Computed values

DFT (LDA) run on rhombohedral cadmium zinc selenide (CdZnSe2) (space group R3m, rhombohedral), (11-20) face, d_slab = 4.2 Å (remark: doubtful: it includes the strain energy of another functional's geometry) finished: surface energy per unit area = 0.36 J/m²
PET-OMAD-S (machine-learned potential) run on hexagonal sodium gold selenide (NaAuSe) (space group P63/mmc, hexagonal), (11-20) face, d_slab = 4.4 Å finished: surface energy per unit area = 0.29 J/m²